First-principles data

When P-3m1 Sb2Te(0001) on I-42d CuPN2(100) is calculated with r²SCAN+rVV10 with HSE06 band edges (remark: this method failed a lab check: a barrier's change between two metals on one substrate), the electron barrier is 2.12 eV and the hole barrier is 1.17 eV.
When Pd(111) on CdF2(111) (fluorite structure) is calculated with r²SCAN+rVV10 with HSE06 band edges, the electron barrier is 1.11 eV.
When Bi<sub>4</sub>Se<sub>3</sub>(0001) (R-3m)/ZrS<sub>3</sub>(001) (P2<sub>1</sub>/m) is calculated with r²SCAN+rVV10 (remark: this method failed a lab check: work of separation), the work of separation is 0.34 J/m².
We ran r²SCAN+rVV10 with HSE06 band edges on WSi<sub>2</sub>(110) (I4/mmm)/SnSe<sub>2</sub>(0001) (P-3m1) (remark: this method failed a lab check: a barrier's change between two metals on one substrate) and found that its electron barrier is 0.05 eV and its hole barrier is 1.22 eV.
When the InP/InAlAs (In fraction 0.3125) heterojunction grown on In<sub>0.3125</sub>Al<sub>0.6875</sub>As(001) is calculated with HSE06 with spin–orbit coupling, the electron barrier from the first layer into the second is 0.527 eV, the hole barrier from the first layer into the second is -0.056 eV, the calculated first layer's gap is 1.412 eV and the calculated second layer's gap is 1.883 eV.
When PrPt<sub>2</sub>(100) (Fd-3m)/WO<sub>3</sub>(001) (P4/nmm) is calculated with r²SCAN+rVV10 with HSE06 band edges (remark: this method failed a lab check: a barrier's change between two metals on one substrate; 4f levels left out), the electron barrier is -0.75 eV and the hole barrier is 2.41 eV.
We ran r²SCAN+rVV10 on La(0001) (P6<sub>3</sub>/mmc)/LaRh(001) (Cmcm) and found that its work of separation is 2.17 J/m², its shortest distance across is 2.46 Å and its contact potential is 0.19 eV.
We ran r²SCAN+rVV10 on the Cr(110)/tetragonal zirconia-type ZrO<sub>2</sub>(001) interface (remark: this method failed a lab check: a work of adhesion's change between two substrates) and found that its work of separation is 2.18 J/m², its work of adhesion (at most twice the metal's surface energy) is 2.18 J/m² and its contact angle is 108 degrees.
We ran r2SCAN on ErH2 on β-Ga2O3(-201) and found that its interface energy is -4.71 J/m².
When the AgYTe<sub>2</sub>(100) (P-42<sub>1</sub>m)/LaYO<sub>3</sub>(100) (Pnma) heterojunction is calculated with r²SCAN+rVV10 with HSE06 band edges, the valence offset (film less substrate) is 2.17 eV and the conduction offset (film less substrate) is -2.75 eV.
When the Hg<sub>0.3125</sub>Cd<sub>0.6875</sub>S<sub>0.125</sub>Te<sub>0.875</sub>/Hg<sub>0.1875</sub>Cd<sub>0.25</sub>Mg<sub>0.5625</sub>Se<sub>0.375</sub>Te<sub>0.625</sub> heterojunction grown on CdTe(001) is calculated with HSE06 with spin–orbit coupling, the electron barrier from the first layer into the second is 0.549 eV, the hole barrier from the first layer into the second is 0.415 eV, the calculated first layer's gap is 0.569 eV and the calculated second layer's gap is 1.533 eV.
We ran r2SCAN on a TaSn<sub>2</sub>/6H-SiC(000-1) stack and found that its interface energy is 1.50 J/m².
We ran r2SCAN on the Nd<sub>0.7</sub>Y<sub>0.3</sub>O<sub>1.5</sub>–4H-SiC interface (remark: a learned potential made the glass) and found that its insulator density is 6.015 g/cm³ and its insulator's optical permittivity is 3.957.
When a Ti<sub>3</sub>Ir/CdS(0001) stack is calculated with r2SCAN, the interface energy is -1.14 J/m².
When I4/mmm Ba2ZnN2(001) on Pnma Mg2SiO4(101) is calculated with r²SCAN+rVV10 with HSE06 band edges, the valence offset (film less substrate) is 4.10 eV and the conduction offset (film less substrate) is -1.50 eV.
We ran r²SCAN+rVV10 on P63/mmc Zr2InN(0001) on I41/a SrWO4(101) (remark: this method failed a lab check: work of separation) and found that its work of separation is 1.94 J/m².
When CuS(0001) (P6<sub>3</sub>/mmc)/Cr<sub>3</sub>C<sub>2</sub>(001) (Pnma) is calculated with r²SCAN+rVV10, the work of separation is 3.72 J/m², the shortest distance across is 2.19 Å and the contact potential is -0.91 eV.
When a HfMo<sub>2</sub>/InAlAs<sub>2</sub>(110) stack is calculated with r2SCAN, the interface energy is 0.66 J/m².
When Nb3Sn on O-terminated diamond(110) is calculated with r2SCAN, the interface energy is -3.08 J/m².
When monolayer InSe on Pd(110) is calculated with r²SCAN+rVV10 with HSE06 band edges (remark: this method failed a lab check: a barrier's change between two contacts, against spectra), the electron barrier is 0.667 eV and the hole barrier is 1.745 eV.
When HfRh3 on SiGe(110) is calculated with r2SCAN, the interface energy is -0.70 J/m².
When LuSi on Si(001), with segregated W is calculated with r²SCAN with HSE06 band edges (remark: this method failed its lab check), the electron barrier is 0.33 eV and the hole barrier is 0.79 eV.
We ran r²SCAN+rVV10 on Cu<sub>2</sub>O(111) (Pn-3m)/Mg<sub>3</sub>Nb<sub>6</sub>O<sub>11</sub>(0001) (P-3m1) and found that its work of separation is 1.63 J/m², its shortest distance across is 1.90 Å and its interface dipole is 1.11 eV.
When the CoAsS(120) (Pca2<sub>1</sub>)/AlWO<sub>4</sub>(20-1) (C2/m) heterojunction is calculated with r²SCAN+rVV10 with HSE06 band edges, the valence offset (film less substrate) is 0.75 eV and the conduction offset (film less substrate) is 0.20 eV.